Calculated properties

With r²SCAN+rVV10, we obtain for the 121Sb Mössbauer resonance in Ba3Pd4Sb4 (space group C2/m) a mean isomer shift δ with respect to InSb of 1.00 mm/s.
With DFT-r2SCAN, we obtain for CaLa3Al2 (space group Pmc21) a (ρλ)_max (worst transport axis) of 43.3 ×10⁻¹⁶ Ω m² and a transport spin polarization of 8 %.
Calculations on Sn3Sb (space group P4/mmm) with r²SCAN+rVV10 yield a plasma frequency of 8.67 eV, a root-mean-square Fermi velocity of 12.2 ×10⁵ m/s, a ρλ of 8.50 ×10⁻¹⁶ Ω m², a ħω_p,min of 8.35 eV, a ħω_p (max) of 8.83 eV and a ρ_0λ along the best axis of 8.09 ×10⁻¹⁶ Ω m².
Calculations on Sc5MgCo4 (space group P4/mmm) with DFT-r2SCAN yield an ε_2 at 0.5 eV excluding the intraband (Drude) term of 32, an ε_2 at 0.75 eV excluding the intraband (Drude) term of 25, an ε_2 at 1 eV excluding the intraband (Drude) term of 25, an ε_2 at 1.25 eV excluding the intraband (Drude) term of 19, an ε_2 at 1.5 eV excluding the intraband (Drude) term of 17 and an ε_2 at 2 eV excluding the intraband (Drude) term of 15.
Calculations on Cs2PuAs2O6 (space group C2/m) with r²SCAN+rVV10 yield a conduction-band effective mass of 8.00 m_e.
Calculations on Cu4HfTe4 (space group I-42m) with r²SCAN+rVV10 shifted to the HSE06 gap yield a n_∞ of 3.05, an electronic dielectric constant of 9.31, an index of refraction at 589 nm of 3.56, a birefringence in the long-wavelength limit of 0.029, a double refraction for 589 nm light of 0.024 and a photon energy hν at the 1 per micron onset of direct absorption of 2.27 eV.
Calculations on Rb5OsO6 (space group C2/m) with DFT-r2SCAN yield a minimum osmium–oxygen bond distance d_min of 1.90 Å and a minimum rubidium–oxygen bond distance d_min of 2.71 Å.
Calculations on Sc2Mg2Hf (space group I4/mmm) with DFT-r2SCAN yield a plasma frequency of 3.05 eV, a root-mean-square Fermi velocity of 3.39 ×10⁵ m/s, a ρλ of 19.3 ×10⁻¹⁶ Ω m², a ħω_p,min of 1.70 eV, a ħω_p (max) of 3.53 eV and a ρ_0λ along the best axis of 14.4 ×10⁻¹⁶ Ω m².